According to revTPSS, TaNb3P2N2 (Pm, no. 6) (remark: doubtful: it includes the strain energy of another functional's geometry) has a formation energy referenced to the Pmm2 phases of TaNb3N4 and TaNb3P4 of 144.7 meV per atom.